HISS run on H-decorated N_O defect in the near-interface region of a-Al2O3 on bixbyite In2O3(001), 2.5 Å into the bixbyite In2O3 from interface 1 (remark: one site in one model; the passivant doesn't stay bonded at the defect; includes a wider rearrangement of the stack; an unsure charge correction; its depth differs with its charge; the same calculation in HSE06 missed its lab check) finished: +6/+5 thermodynamic transition level with respect to the VBM of bixbyite In2O3 = 1.69 eV, +5/0 thermodynamic transition level with respect to the VBM of bixbyite In2O3 = 2.25 eV